Calculated properties

| compound | space group | functional | result |
|---|---|---|---|
| Sc3GaO4 | P4/mmm | r²SCAN | heat of formation -2.93 eV atom⁻¹ |
| YCu3O3 | P2/c, no. 13 | r²SCAN | total magnetic moment per atom 0.00 μB per atom |
| Mg2Cd3Ge5P10 | I-4, no. 82 | HSE | heat of formation -0.25 eV atom⁻¹ |
| SrPtSe2 | Cmcm, no. 63 | PET-MAD, harmonic, on a structure that the potential relaxed and DFT didn't | lowest Γ-point optical phonon frequency from a machine-learned potential (negative if imaginary) -20 cm^-1; ω_max(Γ) (MLIP, no LO-TO splitting) 238 cm^-1; lowest vibrational wavenumber among modes that double the unit cell (machine-learned force field, negative when imaginary) 8 cm^-1; imaginary soft-mode frequency from an ML potential (most negative value, 0 if none) -20 cm^-1; MLIP maximum phonon frequency 242 cm^-1 |